Calculated properties

[HSE06] hexagonal CaCd4O5 (P-6m2): computed energy band gap = 1.3 eV
[r2SCAN] Ti4SnSb (I4mm), (001) surface: adsorption energy of intact H2O (r²SCAN) = -0.80 eV